r²SCAN predicts that monoclinic SrAuSi2P3 (space group No. 11) has a formation energy per atom of -0.51 eV per atom.
vdW-DF-cx predicts that tetragonal Zr3ScFe2Pd2 (space group No. 107) has a computed band gap of 0.00 eV.
GGA-PBEsol gives tetragonal Cs2ZnGeTe4 (space group No. 121) (remark: without LO-TO splitting) a top zone-centre optical mode of 228 cm-1.
mBEEF predicts that orthorhombic ZrSi2 (space group No. 65) has a density of states N(E) averaged over approximately E_F ± 0.2 eV of 0.282 states/eV per atom and a total energy with respect to the Cmcm structure of 106.1 meV per atom.
GGA-PBEsol gives HfCuGa (space group P-6m2) a formation energy per atom of -0.44 eV per atom.
r²SCAN gives tetragonal CaAuZn2Sn (space group No. 107) (in the CaAuZn2Ge lattice) a density of states N(E) averaged over approximately E_F ± 0.2 eV of 0.355 states/eV per atom.
OFR2 gives TiFeNiAl (space group F-43m) a density of states N(E) averaged over approximately E_F ± 0.2 eV of 0.452 states/eV per atom, a ⟨v_F⟩ of 3.041 10⁵ m/s, a spin polarization near the Fermi level of 68.66 % and a largest single-site spin moment (m_max) of 0.886 μ_B.
GGA-PBEsol predicts that orthorhombic In2SbAsS6 (space group No. 31) has a V/N of 23.1 Å3/atom.
r²SCAN predicts that tetragonal SrMgBiH (space group No. 129) has a conduction-band effective mass of 0.34 m₀.
MS2 predicts that Nb2CN (space group Cmc21) has a computed band gap of 0.00 eV.
r²SCAN+SOC gives tetragonal Hf2MoAg (space group No. 123) a density of states N(E) averaged over approximately E_F ± 0.2 eV of 0.751 states/eV per atom and a ⟨v_F⟩ of 4.097 10⁵ m/s.
r²SCAN gives hexagonal RhB (space group No. 187) a ρ_0λ along c of 25.13 10⁻¹⁶ Ω m².
N12-SX predicts that cubic Hg3PbS4 (space group No. 215) has a V/N of 28.1 Å3/atom.
optB88-vdW gives triclinic ScAsSSe3 (space group No. 1) a V/N of 26.0 Å3/atom.
GGA-PBEsol predicts that monoclinic ordered CsK1.5Na0.5H2F (space group No. 5) has an average ε_∞ of 2.709 and a long-wavelength refractive index n_∞ averaged over polarisation directions of 1.646.
HSE predicts that hexagonal FrLuTe2 (space group No. 194) has a lattice constant a of 4.486 angstrom, a c-axis lattice parameter of 18.03 angstrom, a ρ_calc of 6.905 g cm⁻³ and a mean distance to the closest neighbouring atom of 3.268 angstrom.
PET-OMAD-S (machine-learned potential) gives Sc3InAlN5 (space group Imm2) a formation energy per atom of -1.42 eV per atom.
AM05 predicts that AlB2-type ScB2 has a computed band gap of 0.00 eV. When it is measured, the band gap is 0 eV (a metal, no gap).
GGA-PBEsol gives trigonal ScY3Ga2N6 (space group No. 156) an arithmetic mean of the Voigt and Reuss shear moduli of 33.98 GPa, an E_Hill of 93.48 GPa, an elastic stiffness coefficient c11 of 184.4 GPa, an elastic stiffness coefficient c12 of 109.5 GPa and an elastic stiffness coefficient c13 of 112.9 GPa.
r²SCAN gives hexagonal MgTi4SnC2 (space group No. 187) an intrinsic resistivity at 300 K of 17.9 μΩ·cm.
GGA-PBEsol predicts that monoclinic CsLiZrBr4Cl2 (space group No. 5) has a bulk modulus of 12 GPa.
GGA-PBEsol predicts that cubic Rb3VO4 (space group No. 215) has a V/N of 22.2 Å3/atom.
MACE-MPA-0 (machine-learned potential) gives tetragonal TaRuNiAl (space group No. 99) (remark: doubtful: it relaxed to a cell whose proportions differ from the given one's by over 8%) a V/N of 14.1 Å3/atom.
rVV10 predicts that orthorhombic GaAlTeS2 (space group No. 36) has a computed band gap of 0.73 eV.
SevenNet-l3i5 (machine-learned potential) gives orthorhombic SrAgGa2Sn (space group No. 44) an arithmetic mean of the Voigt and Reuss shear moduli of 11.24 GPa, an E_Hill of 31.28 GPa, a Poisson's ratio ν_H in the Hill approximation of 0.391, a longitudinal wave velocity of the polycrystalline aggregate of 3.162 km s⁻¹, an isotropic aggregate V_S of 1.337 km s⁻¹ and an elastic Debye temperature θ_D of 156.1 K.
GGA-PBEsol predicts that monoclinic ordered MgS0.6Se0.4 (space group No. 8) (under biaxial strain of -1.2% in the (001) plane) has a V/N of 23.7 Å3/atom.
r²SCAN+SOC gives rhombohedral V4Nb (space group No. 166) (at 12 GPa) a V/N of 13.4 Å3/atom.
rVV10 gives rhombohedral Ge2MoSiO6 (space group No. 146) a V/N of 13.7 Å3/atom.
GGA-PBEsol gives tetragonal CoCu2In (space group No. 123) an intrinsic resistivity at 300 K of 10.7 μΩ·cm.
r²SCAN predicts that monoclinic ordered CdGeAs0.5P1.5 (space group No. 5) (+1% strain applied along the [100] axis) has a V/N of 23.2 Å3/atom.
r²SCAN+rVV10 predicts that cubic Cs2Pb2O3 (space group No. 199) has a V/N of 26.1 Å3/atom.
HSE predicts that orthorhombic ordered ZnS0.2Te0.8 (space group No. 44) (remark: doubtful: it includes the strain energy of another functional's geometry) has a formation energy per atom of -0.66 eV per atom.